Relaxed structures from a DFT study of a Si vacancy near the interface of Al2O3 on Si(001)

They can include metastable forms and reference structures, such as a clean host or a free molecule. Learned potentials proposed many of the starting structures, and made any amorphous part.

A periodic cell (Al54H4O93Si103, charge +2), relaxed in r2SCAN:
254
Lattice="10.8885 0 0 0 10.8885 0 0.0498 0.3116 31.9149" pbc="T T T"
O 1.447 4.264 0.086
O 4.007 7.131 0.129
Si 8.351 2.6 0.532
Si 0.22 5.308 0.519
Si 5.073 5.953 0.531
Si 5.991 10.452 0.495
Si 10.682 0.471 0.659
Si 2.56 3.2 0.702
Si 3.016 8.294 0.721
Si 7.732 8.798 0.66
Si 6.849 1.376 1.846
Si 1.347 6.985 1.799
Si 6.782 7.002 1.836
Si 1.422 1.559 1.949
Si 9.539 4.186 1.86
Si 9.476 9.755 1.907
Si 4.085 4.363 2.017
Si 4.298 9.708 2.005
Si 8.183 5.607 3.139
Si 2.832 0.181 3.232
Si 5.516 2.862 3.178
Si 0.031 8.356 3.16
Si 10.867 2.864 3.289
Si 2.669 5.714 3.315
Si 8.177 0.199 3.377
Si 5.526 8.296 3.37
Si 9.507 6.991 4.532
Si 1.409 9.695 4.547
Si 4.151 1.554 4.603
Si 1.358 4.198 4.634
Si 6.873 4.265 4.58
Si 9.575 1.565 4.73
Si 4.087 6.984 4.673
Si 6.868 9.669 4.709
Si 0.134 5.756 5.814
Si 5.462 5.578 5.944
Si 0.054 0.127 5.959
Si 5.493 0.191 5.99
Si 2.769 2.879 5.975
Si 8.209 2.955 6.044
Si 8.227 8.304 6.014
Si 2.742 8.367 5.973
Si 1.385 1.508 7.311
Si 4.123 4.234 7.324
Si 6.847 6.905 7.307
Si 4.114 9.705 7.338
Si 9.594 9.675 7.338
Si 6.86 1.55 7.379
Si 1.399 6.986 7.361
Si 2.733 0.136 8.726
Si 8.215 0.134 8.69
Si 0.024 2.804 8.722
Si 5.447 2.876 8.7
Si 8.187 5.525 8.664
Si 2.766 5.586 8.675
Si 0.029 8.325 8.707
Si 5.474 8.298 8.693
Si 4.098 1.501 10.037
Si 1.359 4.245 10.002
Si 6.846 4.192 10.046
Si 9.558 6.922 9.997
Si 6.849 9.654 10.036
Si 9.531 1.493 10.089
Si 4.121 6.934 10.059
Si 1.376 9.662 10.092
Si 5.503 0.164 11.367
Si 2.712 2.831 11.372
Si 0.021 5.603 11.375
Si 5.527 5.608 11.425
Si 2.749 8.283 11.424
Si 8.19 8.283 11.41
Si 0.02 0.122 11.476
Si 8.156 2.842 11.457
Si 4.143 4.165 12.669
Si 9.521 4.279 12.71
Si 4.166 9.675 12.671
Si 1.38 1.511 12.803
Si 6.805 1.466 12.841
Si 1.365 6.925 12.78
Si 6.891 6.947 12.845
Si 9.499 9.655 12.834
Si 2.81 5.51 14.003
Si 10.825 2.93 14.06
Si 5.516 8.412 14.101
Si 2.837 10.981 14.06
Si 5.419 2.846 14.164
Si 8.254 5.558 14.232
Si 10.863 8.264 14.166
Si 8.129 11.011 14.271
Si 4.136 6.961 15.251
Si 1.433 4.172 15.361
Si 1.415 9.669 15.364
Si 9.477 1.641 15.51
Si 6.801 4.182 15.528
Si 4.078 1.457 15.559
Si 9.582 6.928 15.683
Si 6.749 9.669 15.72
Si 0.426 0.586 16.424
Si 2.137 2.263 16.581
Si 5.665 5.89 16.648
Si 2.662 8.135 16.613
Si 0.51 5.793 16.76
Si 7.931 2.714 17.043
Si 7.96 8.086 17.032
Si 5.573 0.419 17.107
O 1.56 7.012 17.132
O 6.84 6.887 17.266
O 6.948 1.371 17.498
H 0.091 0.278 17.839
H 4.867 5.347 17.761
O 3.6 8.713 17.774
O 2.198 2.34 18.232
O 0.425 5.023 18.194
O 8.513 8.747 18.385
O 8.274 3.355 18.454
O 5.171 0.365 18.73
O 1.505 10.024 19.247
Al 1.618 0.846 19.305
Al 1.057 3.623 19.258
Al 7.019 0.878 19.423
Al 3.752 8.26 19.441
O 8.78 0.609 19.59
O 2.502 4.665 19.58
O 5.455 7.623 19.561
O 0.338 2.043 19.668
O 5.419 4.704 19.806
O 7.928 5.618 19.847
Al 1.173 6.045 19.763
Al 8.649 9.632 19.931
Al 6.264 6.159 20.021
O 2.261 7.472 19.975
Al 7.632 3.782 20.146
O 10.701 7.205 20.081
O 6.579 2.299 20.305
Al 0.868 8.782 20.341
O 6.904 10.155 20.302
Al 4.434 11.078 20.434
O 2.893 1.04 20.52
Al 9.828 1.597 20.626
Al 3.91 4.427 20.566
O 0.28 4.676 20.571
Al 9.131 6.632 20.698
O 4.29 9.38 20.702
O 10.184 9.635 20.787
Al 6.037 8.691 20.975
O 9.071 3.131 21.149
O 8.094 8.113 21.078
O 4.142 3.035 21.617
O 6.105 6.646 21.763
O 5.237 0.728 21.923
O 10.623 0.931 22.036
O 6.933 4.066 22.041
O 3.413 5.5 21.991
Al 2.822 1.913 22.063
Al 5.855 2.502 22.062
Al 10.446 4.44 22.147
O 1.393 9.21 22.094
O 9.089 5.691 22.225
O 1.536 3.124 22.376
Al 10.657 10.034 22.507
Al 4.658 6.473 22.74
O 6.237 9.14 22.738
O 7.372 1.675 22.9
Al 8.216 8.452 22.885
Al 6.681 10.933 22.915
Al 8.332 3.123 22.967
Al 2.184 4.654 22.976
O 0.728 5.613 23.046
Al 7.234 5.58 23.093
O 10.008 8.308 23.165
O 2.181 0.893 23.326
O 3.995 7.969 23.257
O 8.368 10.225 23.252
O 10.076 3.171 23.437
Al 2.439 8.771 23.4
Al 0.433 1.808 23.506
Al 10.915 7 23.939
O 5.295 2.738 23.958
O 5.5 5.576 23.968
O 7.668 7.152 23.952
O 10.772 10.816 24.239
O 7.958 4.353 24.303
Al 4.992 9.18 24.276
O 2.998 4.155 24.44
O 5.747 10.83 24.501
O 1.476 7.844 24.568
Al 4.769 4.216 24.702
O 3.211 9.758 24.72
Al 9.156 10.482 24.836
Al 2.154 0.44 25.076
Al 5.085 1.427 25.08
O 1.044 2.058 25.292
O 10.267 6.165 25.351
Al 8.877 5.076 25.583
Al 7.412 7.686 25.639
O 5.724 8.297 25.648
O 3.454 1.575 25.679
O 8.577 9.045 25.704
Al 2.331 3.146 25.838
O 8.578 0.606 26.191
Al 2.018 8.448 26.188
O 7.732 6.11 26.446
O 1.452 10.228 26.433
O 4.524 4.359 26.482
O 5.884 2.018 26.558
O 1.86 4.894 26.609
O 9.878 4.243 26.808
O 3.486 7.448 26.752
Al 0.285 5.762 26.911
Al 3.422 5.716 27.051
Al 7.365 1.373 27.166
O 0.814 7.532 27.184
Al 5.204 8.126 27.421
Al 8.246 9.761 27.363
O 2.768 2.88 27.71
Al 4.748 2.876 27.672
O 7.256 8.306 27.686
Al 0.418 10.88 27.718
Al 9.674 2.992 27.976
O 9.956 9.739 27.971
O 7.967 2.657 28.164
Al 7.622 6.606 28.169
O 7.067 10.899 28.222
O 10.635 1.544 28.313
O 5.669 6.557 28.277
O 4.689 9.429 28.4
O 9.439 6.911 28.543
Al 10.66 8.144 28.487
O 0.507 5.244 28.687
O 4.452 1.364 28.785
Al 1.914 4.214 28.77
O 3.331 5.288 28.832
Al 2.723 1.554 28.937
O 1.798 10.961 28.933
O 5.612 3.785 28.961
Al 5.469 10.765 29.111
O 7.962 5.239 29.301
Al 5.006 5.405 29.411
Al 7.298 3.644 29.513
Al 9.812 5.423 29.605
O 9.894 3.517 29.681
O 1.666 2.729 29.867
O 0.573 8.578 29.909
Al 10.88 2.097 30.127
Al 1.394 9.961 30.361
O 5.709 10.927 30.848
O 0.376 0.458 31.02
O 5.477 5.558 31.057
O 7.511 3.174 31.153
O 10.273 6.018 31.174
H 8.242 8.734 31.205
H 3.438 2.901 31.546
O 2.584 9.672 31.539
O 9.767 2.011 31.907

A periodic cell (Al54H4O93Si103, charge +2), relaxed in r2SCAN:
254
Lattice="10.8885 0 0 0 10.8885 0 0.0498 0.3116 31.9149" pbc="T T T"
O 1.462 4.262 0.081
O 4.029 7.11 0.132
Si 8.369 2.591 0.541
Si 0.235 5.304 0.529
Si 5.103 5.934 0.525
Si 6.009 10.436 0.49
Si 7.745 8.769 0.641
Si 10.698 0.455 0.664
Si 2.574 3.195 0.696
Si 3.034 8.274 0.72
Si 6.864 1.349 1.843
Si 1.38 6.98 1.817
Si 6.804 6.984 1.841
Si 9.562 4.173 1.875
Si 9.498 9.708 1.881
Si 1.433 1.559 1.951
Si 4.12 4.35 1.987
Si 4.315 9.69 2.004
Si 2.84 0.17 3.23
Si 5.528 2.851 3.163
Si 8.209 5.597 3.163
Si 0.032 8.331 3.184
Si 8.207 0.146 3.342
Si 0.01 2.865 3.312
Si 2.714 5.672 3.302
Si 5.544 8.278 3.373
Si 4.158 1.538 4.599
Si 6.879 4.23 4.564
Si 1.385 4.258 4.623
Si 9.551 6.965 4.564
Si 1.427 9.696 4.561
Si 9.569 1.511 4.671
Si 4.111 6.967 4.669
Si 6.884 9.65 4.701
Si 5.499 5.566 5.949
Si 0.05 0.154 5.987
Si 5.495 0.169 5.988
Si 2.773 2.91 5.964
Si 8.233 2.881 6.017
Si 0.048 5.62 5.975
Si 2.75 8.348 5.978
Si 8.247 8.289 6.014
Si 1.473 1.485 7.297
Si 4.143 4.233 7.323
Si 9.58 4.29 7.342
Si 6.854 6.92 7.322
Si 1.404 6.98 7.335
Si 4.112 9.694 7.324
Si 9.613 9.661 7.346
Si 6.845 1.53 7.357
Si 2.743 0.148 8.744
Si 8.224 0.135 8.667
Si 5.469 2.878 8.7
Si 2.75 5.568 8.657
Si 0.052 8.315 8.712
Si 5.468 8.294 8.697
Si 8.22 5.576 8.751
Si 4.124 1.506 10.046
Si 1.35 4.2 9.963
Si 6.827 4.221 10.068
Si 4.113 6.916 10.065
Si 9.556 6.992 10.061
Si 1.393 9.65 10.094
Si 6.849 9.656 10.053
Si 9.423 1.352 10.254
Si 2.678 2.813 11.343
Si 10.892 5.564 11.335
Si 5.506 0.16 11.376
Si 5.51 5.597 11.441
Si 2.753 8.266 11.423
Si 8.192 8.312 11.447
Si 8.146 2.877 11.471
Si 0.063 10.998 11.503
Si 4.106 4.17 12.661
Si 9.529 4.281 12.731
Si 4.165 9.664 12.68
Si 1.391 1.516 12.834
Si 1.368 6.896 12.762
Si 6.795 1.452 12.859
Si 6.878 6.951 12.858
Si 9.481 9.67 12.866
Si 2.791 5.495 14.012
Si 10.82 2.925 14.078
Si 5.512 8.406 14.113
Si 2.843 10.974 14.068
Si 5.398 2.848 14.157
Si 8.246 5.559 14.236
Si 10.865 8.247 14.157
Si 8.13 11.027 14.298
Si 4.125 6.953 15.255
Si 1.425 4.165 15.379
Si 1.416 9.658 15.362
Si 9.476 1.647 15.535
Si 6.789 4.177 15.524
Si 4.076 1.45 15.568
Si 9.578 6.927 15.681
Si 6.741 9.669 15.732
Si 0.422 0.571 16.431
Si 2.134 2.25 16.59
Si 5.661 5.886 16.649
Si 2.657 8.127 16.619
Si 0.506 5.789 16.77
Si 7.958 8.085 17.037
Si 5.57 0.419 17.119
Si 7.921 2.714 17.051
O 1.554 7.007 17.14
O 6.835 6.888 17.256
O 6.946 1.368 17.507
H 0.087 0.251 17.843
H 4.869 5.343 17.767
O 3.598 8.708 17.776
O 2.2 2.33 18.239
O 0.417 5.019 18.202
O 8.515 8.743 18.388
O 8.261 3.367 18.455
O 5.164 0.365 18.738
Al 1.618 0.843 19.32
Al 1.054 3.621 19.266
O 1.508 10.022 19.251
Al 7.018 0.875 19.435
Al 3.754 8.258 19.445
O 8.778 0.608 19.596
O 2.502 4.662 19.581
O 5.458 7.623 19.559
O 0.334 2.04 19.665
O 5.419 4.705 19.809
Al 1.175 6.044 19.775
O 7.927 5.622 19.853
Al 8.649 9.629 19.938
Al 6.263 6.16 20.027
O 2.263 7.47 19.979
O 10.703 7.203 20.089
Al 7.627 3.784 20.156
O 6.577 2.299 20.31
Al 0.87 8.781 20.348
O 6.903 10.149 20.301
Al 4.431 11.075 20.445
O 2.891 1.038 20.532
Al 9.828 1.596 20.632
Al 3.91 4.426 20.571
O 0.281 4.674 20.578
Al 9.132 6.631 20.707
O 4.291 9.376 20.707
O 10.186 9.635 20.788
Al 6.038 8.686 20.983
O 8.097 8.113 21.084
O 9.069 3.13 21.151
O 4.144 3.034 21.621
O 6.101 6.654 21.764
O 5.241 0.726 21.928
O 10.632 0.931 22.035
O 6.934 4.068 22.045
O 3.414 5.501 21.993
Al 2.823 1.916 22.074
Al 5.856 2.501 22.07
O 1.395 9.212 22.098
Al 10.452 4.44 22.157
O 9.092 5.687 22.231
O 1.537 3.126 22.378
Al 10.657 10.034 22.511
Al 4.657 6.474 22.746
O 6.241 9.141 22.743
O 7.375 1.675 22.901
Al 8.219 8.453 22.893
Al 6.685 10.933 22.922
Al 8.335 3.123 22.971
Al 2.187 4.654 22.982
O 0.732 5.614 23.051
Al 7.236 5.579 23.103
O 10.011 8.307 23.168
O 2.186 0.894 23.336
O 3.996 7.971 23.262
O 8.373 10.226 23.251
O 10.079 3.167 23.44
Al 2.442 8.777 23.406
Al 0.434 1.801 23.516
Al 10.919 7.001 23.948
O 5.3 2.735 23.962
O 5.503 5.573 23.968
O 7.671 7.151 23.957
O 10.77 10.823 24.239
O 7.963 4.351 24.308
Al 4.996 9.18 24.283
O 3.005 4.149 24.438
O 5.754 10.83 24.508
O 1.479 7.849 24.572
Al 4.772 4.213 24.707
O 3.219 9.762 24.724
Al 9.157 10.487 24.84
Al 2.166 0.445 25.088
Al 5.094 1.427 25.089
O 1.052 2.059 25.299
O 10.271 6.162 25.356
Al 8.884 5.069 25.591
Al 7.418 7.685 25.648
O 5.729 8.293 25.648
O 3.464 1.579 25.691
O 8.579 9.048 25.702
Al 2.334 3.154 25.848
O 8.582 0.61 26.193
Al 2.02 8.448 26.195
O 7.738 6.105 26.448
O 1.455 10.229 26.435
O 4.524 4.356 26.485
O 5.895 2.023 26.562
O 1.865 4.901 26.594
O 9.885 4.237 26.814
O 3.489 7.446 26.753
Al 0.292 5.758 26.916
Al 3.421 5.715 27.056
Al 7.373 1.375 27.176
O 0.818 7.53 27.186
Al 5.205 8.121 27.419
Al 8.251 9.76 27.365
O 2.767 2.886 27.721
Al 4.752 2.874 27.676
O 7.266 8.3 27.681
Al 0.424 10.877 27.728
Al 9.683 2.991 27.99
O 9.96 9.736 27.97
O 7.976 2.654 28.178
Al 7.63 6.601 28.172
O 7.071 10.895 28.222
O 10.64 1.539 28.325
O 5.674 6.553 28.267
O 4.693 9.428 28.392
O 9.448 6.905 28.546
Al 10.664 8.143 28.49
O 0.518 5.24 28.69
O 4.456 1.361 28.783
Al 1.922 4.209 28.803
O 3.337 5.288 28.838
Al 2.727 1.551 28.942
O 1.809 10.955 28.934
O 5.618 3.783 28.963
Al 5.472 10.76 29.112
O 7.973 5.234 29.302
Al 5.017 5.406 29.409
Al 7.301 3.643 29.525
Al 9.823 5.421 29.616
O 9.909 3.517 29.691
O 1.671 2.721 29.879
O 0.582 8.579 29.907
Al 10.885 2.09 30.144
Al 1.413 9.953 30.366
O 5.713 10.917 30.845
O 0.4 0.451 31.026
O 5.522 5.569 31.038
O 7.527 3.173 31.163
O 10.289 6.017 31.182
H 8.221 8.692 31.18
H 3.44 2.885 31.535
O 2.611 9.652 31.531
O 9.78 1.996 31.906

A periodic cell (Al54H4O93Si103, charge -2), relaxed in r2SCAN:
254
Lattice="10.8885 0 0 0 10.8885 0 0.0498 0.3116 31.9149" pbc="T T T"
O 4.14 7.058 0.063
Si 5.205 5.893 0.541
Si 6.126 10.397 0.526
Si 8.443 2.513 0.583
Si 2.672 3.204 0.604
Si 0.282 5.271 0.554
Si 3.144 8.236 0.642
Si 7.824 8.717 0.627
Si 10.766 0.386 0.677
Si 1.476 6.947 1.756
Si 6.91 6.923 1.837
Si 1.505 1.587 1.881
Si 9.557 9.654 1.879
Si 7.058 1.256 1.971
Si 9.722 3.992 1.973
Si 4.186 4.324 1.972
Si 4.383 9.664 1.954
Si 2.896 0.158 3.149
Si 8.321 5.523 3.15
Si 0.122 8.303 3.126
Si 5.617 2.799 3.15
Si 2.763 5.643 3.277
Si 5.609 8.255 3.329
Si 8.504 0.119 3.525
Si 0.102 2.611 3.502
Si 9.614 6.971 4.527
Si 1.266 9.902 4.455
Si 4.182 1.543 4.558
Si 7.007 4.125 4.557
Si 1.425 4.238 4.592
Si 4.12 7.004 4.623
Si 6.943 9.646 4.643
Si 10.325 0.82 5.25
Si 5.538 0.176 5.93
Si 8.446 2.693 5.937
Si 2.793 2.897 5.936
Si 0.053 5.614 5.926
Si 5.547 5.564 5.887
Si 2.685 8.469 5.856
Si 8.28 8.312 5.981
Si 1.208 1.541 7.062
Si 9.615 9.926 7.065
Si 1.391 7.058 7.244
Si 6.873 1.579 7.299
Si 4.143 4.279 7.263
Si 9.545 4.275 7.293
Si 6.848 6.968 7.276
Si 4.083 9.746 7.255
Si 2.639 0.233 8.515
Si 10.899 8.493 8.513
Si 8.226 0.171 8.611
Si 0.051 2.918 8.61
Si 5.473 2.933 8.632
Si 2.769 5.669 8.595
Si 5.461 8.363 8.607
Si 8.202 5.644 8.653
Si 4.053 1.556 9.907
Si 9.567 7.096 9.92
Si 9.566 1.553 9.999
Si 1.4 4.298 9.956
Si 6.846 4.273 10.009
Si 4.13 6.993 10
Si 1.374 9.742 9.972
Si 6.849 9.718 9.97
Si 5.473 0.231 11.267
Si 2.736 2.905 11.313
Si 0.028 5.701 11.267
Si 2.739 8.358 11.329
Si 0.02 0.188 11.394
Si 8.175 2.896 11.374
Si 5.527 5.654 11.381
Si 8.199 8.37 11.365
Si 4.157 4.216 12.642
Si 9.534 4.352 12.628
Si 4.163 9.738 12.607
Si 1.392 1.568 12.74
Si 1.368 6.99 12.706
Si 6.802 1.525 12.76
Si 6.899 7.007 12.793
Si 9.512 9.728 12.786
Si 2.805 5.566 13.943
Si 2.841 0.152 14.011
Si 10.828 2.992 13.991
Si 5.513 8.462 14.041
Si 5.443 2.898 14.13
Si 10.869 8.32 14.113
Si 8.125 0.187 14.21
Si 8.263 5.604 14.177
Si 4.144 7.003 15.211
Si 1.43 4.228 15.309
Si 1.437 9.707 15.327
Si 4.087 1.51 15.535
Si 9.481 1.695 15.464
Si 6.831 4.219 15.515
Si 9.589 6.976 15.635
Si 6.753 9.716 15.671
Si 0.448 0.639 16.359
Si 2.134 2.323 16.535
Si 5.677 5.931 16.611
Si 2.671 8.162 16.582
Si 0.51 5.834 16.711
Si 7.955 2.734 17.032
Si 7.961 8.126 16.983
Si 5.575 0.453 17.076
O 1.563 7.046 17.12
O 6.831 6.942 17.258
O 6.953 1.395 17.506
H 4.89 5.395 17.74
H 0.14 0.368 17.798
O 3.585 8.71 17.79
O 2.124 2.382 18.208
O 0.437 5.061 18.16
O 8.504 8.761 18.363
O 8.32 3.317 18.477
O 5.179 0.384 18.729
Al 1.575 0.856 19.246
Al 0.979 3.632 19.237
O 1.455 10.031 19.275
Al 7.003 0.865 19.402
Al 3.718 8.238 19.443
O 8.763 0.576 19.6
O 5.411 7.57 19.638
O 0.313 2.038 19.706
O 2.414 4.649 19.663
Al 1.115 6.047 19.734
O 5.327 4.69 19.834
O 7.898 5.553 19.882
Al 8.628 9.586 19.924
O 2.224 7.463 19.987
Al 6.234 6.099 20.079
O 10.665 7.216 20.083
Al 7.682 3.722 20.162
O 6.582 2.282 20.317
O 6.898 10.125 20.304
Al 4.398 0.216 20.416
Al 0.834 8.775 20.351
O 2.847 1.056 20.493
O 0.11 4.716 20.503
Al 9.813 1.534 20.648
Al 3.842 4.402 20.614
Al 9.141 6.536 20.726
O 4.258 9.4 20.671
O 10.144 9.606 20.812
Al 5.993 8.704 20.957
O 8.081 8.043 21.083
O 9.081 3.07 21.198
O 4.095 2.995 21.66
O 6.123 6.546 21.824
O 5.24 0.701 21.908
Al 2.677 1.95 22.026
O 3.407 5.478 22.042
O 10.563 0.874 22.077
Al 5.835 2.477 22.087
O 6.934 4.012 22.075
O 1.348 9.173 22.125
O 1.459 3.237 22.239
Al 10.511 4.336 22.155
O 9.093 5.616 22.273
Al 10.589 9.971 22.533
O 6.187 9.097 22.722
Al 4.672 6.415 22.788
O 7.376 1.623 22.913
Al 8.186 8.372 22.886
Al 6.666 10.891 22.891
Al 8.329 3.082 22.998
Al 2.182 4.641 23.023
Al 7.225 5.521 23.131
O 0.723 5.591 23.062
O 9.978 8.246 23.198
O 8.336 10.15 23.232
O 2.048 0.955 23.319
O 3.972 7.904 23.266
Al 2.415 8.703 23.405
O 10.074 3.096 23.498
Al 0.305 1.655 23.634
O 5.336 2.723 23.994
O 5.483 5.516 24.028
Al 10.883 6.936 23.98
O 7.626 7.111 23.993
O 7.958 4.301 24.349
Al 4.964 9.155 24.262
O 10.672 10.774 24.272
O 2.976 4.02 24.442
O 5.777 10.785 24.502
O 1.459 7.799 24.601
O 3.22 9.791 24.581
Al 4.732 4.167 24.772
Al 9.048 10.453 24.849
Al 2.183 0.387 25.064
Al 5.114 1.388 25.085
O 1.005 1.942 25.389
O 10.241 6.097 25.386
O 3.467 1.494 25.587
Al 8.852 5.034 25.642
Al 7.333 7.644 25.686
O 5.628 8.241 25.663
O 8.482 9.026 25.714
Al 2.288 3.078 25.911
O 8.52 0.616 26.173
Al 1.922 8.318 26.268
O 1.454 10.12 26.413
O 4.486 4.357 26.544
O 1.794 4.856 26.514
O 7.696 6.064 26.487
O 5.857 1.984 26.593
O 9.855 4.223 26.901
O 3.389 7.341 26.865
Al 0.279 5.644 26.976
Al 7.34 1.346 27.214
Al 3.271 5.574 27.195
O 0.698 7.444 27.208
Al 8.193 9.705 27.392
Al 5.113 8.053 27.457
O 2.844 2.751 27.629
Al 4.697 2.819 27.715
O 7.197 8.244 27.671
Al 0.419 10.83 27.71
O 9.925 9.692 27.94
Al 9.673 2.945 28.055
O 7.96 2.605 28.235
Al 7.558 6.556 28.22
O 7.041 10.845 28.227
O 5.619 6.508 28.334
O 10.583 1.461 28.356
O 4.675 9.387 28.428
Al 10.593 8.103 28.523
O 9.333 6.925 28.67
O 0.508 5.322 28.824
O 4.442 1.313 28.864
Al 2.698 1.572 28.917
O 1.808 10.944 28.884
O 5.585 3.732 28.99
O 3.251 5.207 29.021
Al 5.449 10.72 29.177
O 7.936 5.158 29.304
Al 4.986 5.343 29.477
Al 7.251 3.581 29.592
O 9.959 3.497 29.718
Al 1.755 4.484 29.736
Al 9.739 5.407 29.678
O 1.638 2.668 29.907
O 0.617 8.558 29.857
Al 10.855 1.99 30.182
Al 1.477 9.917 30.327
O 5.835 10.915 30.866
O 0.461 0.365 31.02
O 5.606 5.478 31.058
H 8.26 8.652 31.143
O 7.586 3.128 31.205
O 10.238 5.944 31.255
H 3.554 2.966 31.41
O 2.752 9.557 31.377
O 1.652 4.648 31.628
O 9.824 1.902 31.843
